According to r²SCAN, Ca5Ni2Sb [I4/mcm] has an interband part of Im ε(ω) at a photon energy of 3 eV of 10 and an interband part of Im ε(ω) at a photon energy of 5 eV of 3.6.

At the r²SCAN level, Ca3Ni4Ge4 [Immm] shows an interband part of Im ε(ω) at a photon energy of 0.5 eV of 79, an interband part of Im ε(ω) at a photon energy of 0.75 eV of 35, an interband part of Im ε(ω) at a photon energy of 1 eV of 29, an interband part of Im ε(ω) at a photon energy of 1.25 eV of 24, an interband part of Im ε(ω) at a photon energy of 1.5 eV of 16 and an interband part of Im ε(ω) at a photon energy of 2 eV of 10.

At the r²SCAN level, orthorhombic PdZn<sub>5</sub> [Pmmn] shows an interband part of Im ε(ω) at a photon energy of 0.5 eV of 47, an interband part of Im ε(ω) at a photon energy of 0.75 eV of 39, an interband part of Im ε(ω) at a photon energy of 1 eV of 32, an interband part of Im ε(ω) at a photon energy of 1.25 eV of 24, an interband part of Im ε(ω) at a photon energy of 1.5 eV of 21 and an interband part of Im ε(ω) at a photon energy of 2 eV of 16.

According to r²SCAN, tetragonal Au<sub>2</sub>Dy<sub>2</sub>In [P4/mbm] has an interband part of Im ε(ω) at a photon energy of 0.5 eV of 56, an interband part of Im ε(ω) at a photon energy of 0.75 eV of 50, an interband part of Im ε(ω) at a photon energy of 1 eV of 38, an interband part of Im ε(ω) at a photon energy of 1.25 eV of 30, an interband part of Im ε(ω) at a photon energy of 1.5 eV of 25 and an interband part of Im ε(ω) at a photon energy of 2 eV of 12.

According to r²SCAN, tetragonal Au<sub>2</sub>InZr<sub>2</sub> [P4/mbm] has an interband part of Im ε(ω) at a photon energy of 0.5 eV of 39, an interband part of Im ε(ω) at a photon energy of 0.75 eV of 36, an interband part of Im ε(ω) at a photon energy of 1 eV of 42, an interband part of Im ε(ω) at a photon energy of 1.25 eV of 32, an interband part of Im ε(ω) at a photon energy of 1.5 eV of 24 and an interband part of Im ε(ω) at a photon energy of 2 eV of 22.

At the r²SCAN level, cubic O<sub>7</sub>Pt<sub>2</sub>Sr<sub>2</sub> [Fd-3m] shows an interband part of Im ε(ω) at a photon energy of 0.5 eV of 29, an interband part of Im ε(ω) at a photon energy of 0.75 eV of 11, an interband part of Im ε(ω) at a photon energy of 1 eV of 7.5, an interband part of Im ε(ω) at a photon energy of 1.25 eV of 3.6, an interband part of Im ε(ω) at a photon energy of 1.5 eV of 1.8 and an interband part of Im ε(ω) at a photon energy of 2 eV of 1.7.

At the r²SCAN level, orthorhombic N<sub>4</sub>NbY<sub>3</sub> [Cmmm] shows an interband part of Im ε(ω) at a photon energy of 0.5 eV of 23, an interband part of Im ε(ω) at a photon energy of 0.75 eV of 4.3, an interband part of Im ε(ω) at a photon energy of 1 eV of 2.3, an interband part of Im ε(ω) at a photon energy of 1.25 eV of 4.3, an interband part of Im ε(ω) at a photon energy of 1.5 eV of 9.0 and an interband part of Im ε(ω) at a photon energy of 2 eV of 3.1.

According to r²SCAN, BaPd2InGa [P4/nmm] has an interband part of Im ε(ω) at a photon energy of 3 eV of 6.6 and an interband part of Im ε(ω) at a photon energy of 5 eV of 4.3.